Calculated properties

Within r²SCAN, the TiNiAs(001) surface (Pnma) (slab thickness = 10.6 Å) is found to have a surface energy γ of 1.98 J m-2.

the CoNiZn2(110) surface (Fm-3m) (slab thickness = 6.0 Å) was studied in BEEF-vdW (remark: doubtful: it includes the strain energy of another functional's geometry), where its surface energy γ equals 1.62 J m-2.

The (11-20) surface of RbHgTlCl6 (P312) (13.6 Å film) was studied in r²SCAN (remark: doubtful: it includes the strain energy of another functional's geometry), where its surface energy γ equals 0.11 J m-2.

the Ag8Cu(100) surface (P-1) (slab thickness = 9.4 Å) was studied in optB88-vdW (remark: doubtful: it includes the strain energy of another functional's geometry), where its surface energy γ equals 1.23 J m-2.

the Ti2TaFe(110) surface (P4/mmm) (slab thickness = 6.3 Å) was studied in HSE (remark: doubtful: it includes the strain energy of another functional's geometry), where its surface energy γ equals 2.52 J m-2.

Within r²SCAN, the CaAg2Ge2(100) surface (I4/mmm) (slab thickness = 8.6 Å) is found to have a surface energy γ of 0.99 J m-2.

the Ta5W6Mo(001) surface (Immm) (slab thickness = 13.5 Å) was studied in SevenNet-0 (machine-learned potential), where its surface energy γ equals 3.14 J m-2.

Within LDA, the Y2BiSbO8(010) surface (Cmmm) (slab thickness = 10.8 Å) (remark: doubtful: it includes the strain energy of another functional's geometry) is found to have a surface energy γ of 0.86 J m-2.

Within LDA, the Sc5SnBi4(100) surface (I4/m) (slab thickness = 9.4 Å) (remark: doubtful: it includes the strain energy of another functional's geometry) is found to have a surface energy γ of 0.97 J m-2.

the ScSbTe(100) surface (I4/mmm) (slab thickness = 4.1 Å) was studied in r²SCAN, where its surface energy γ equals 0.27 J m-2.

The (001) surface of monoclinic wolframite-type CuWO4 (P2/c) (10.0 Å film) was studied in GGA-PBEsol (remark: not the ground state), where its surface energy γ equals 0.87 J m-2.

The (001) surface of BeP2 (P21/c) (10.3 Å film) was studied in rSCAN (remark: doubtful: it includes the strain energy of another functional's geometry), where its surface energy γ equals 1.18 J m-2.

The (100) surface of TaNb2Mo5 (I4/mmm) (4.5 Å film) was studied in GGA-PBEsol, where its surface energy γ equals 2.95 J m-2.

Within GGA-PBEsol, the Hf2CrN3(001) surface (I4/mmm) (slab thickness = 13.1 Å) is found to have a surface energy γ of 1.08 J m-2.

Within AM05, the Ba5Mg4In4(101) surface (C2/m) (slab thickness = 4.7 Å) (remark: doubtful: it includes the strain energy of another functional's geometry) is found to have a surface energy γ of 0.64 J m-2.

Within r²SCAN, the (110) surface of Nb3MoRu2 (P4/mmm) (6.7 Å film) is found to have a surface energy γ of 2.52 J m-2.

The (001) surface of SrRhAs (P213) (6.5 Å film) was studied in r2SCAN+SOC, where its surface energy γ equals 1.06 J m-2.

The (10-11) surface of Ta2Nb5Co6 (R-3m) (8.4 Å film) was studied in MACE-MPA-0 (machine-learned potential), where its surface energy γ equals 2.53 J m-2.

the La3Ni4Si2(110) surface (C2/m) (slab thickness = 14.9 Å) was studied in SevenNet-0 (machine-learned potential), where its surface energy γ equals 0.99 J m-2.

The (100) surface of CaRuCuSi2 (I-4m2) (11.9 Å film) was studied in PET-MAD-S 1.6 (machine-learned potential), where its surface energy γ equals 1.53 J m-2.

Within PET-OMat-S (machine-learned potential), the Sc2CoAs(110) surface (Amm2) (slab thickness = 7.8 Å) is found to have a surface energy γ of 1.05 J m-2.

Within GGA-PBEsol, the WRu5(10-10) surface (P-62m) (slab thickness = 16.3 Å) is found to have a surface energy γ of 3.63 J m-2.

The (001) surface of Sc2NO (C2/c) (8.9 Å film) was studied in HSE (remark: doubtful: it includes the strain energy of another functional's geometry), where its surface energy γ equals 1.31 J m-2.

Within r2SCAN+rVV10, the (110) surface of Mo2RhNi (Pmmm) (8.8 Å film) is found to have a surface energy γ of 2.92 J m-2.

Within PET-OMAD-S (machine-learned potential), the RbLiCdS2(010) surface (C2/m) (slab thickness = 6.3 Å) is found to have a surface energy γ of 0.44 J m-2.

the Cu3Ge(100) surface (I4/mmm) (slab thickness = 7.3 Å) was studied in PET-MAD-S 1.6 (machine-learned potential), where its surface energy γ equals 1.32 J m-2.

the Mg3Zn2(100) surface (Immm) (slab thickness = 8.8 Å) was studied in LDA, where its surface energy γ equals 1.00 J m-2.

Within r2SCAN+SOC, the ZrGa2Al3(001) surface (C2/c) (slab thickness = 3.9 Å) is found to have a surface energy γ of 1.07 J m-2.

Within r²SCAN, the YBiSe(100) surface (P4/nmm) (slab thickness = 6.3 Å) is found to have a surface energy γ of 0.75 J m-2.

the Hf3N(11-20) surface (P6_322) (slab thickness = 11.0 Å) was studied in GGA-PBEsol, where its surface energy γ equals 2.77 J m-2.

The (110) surface of ZrPbO4 (I41/a) (3.7 Å film) was studied in WC (remark: doubtful: it includes the strain energy of another functional's geometry), where its surface energy γ equals 1.01 J m-2.

Within r²SCAN, the RbDyO2(11-20) surface (R-3m) (slab thickness = 3.5 Å) is found to have a surface energy γ of 0.69 J m-2.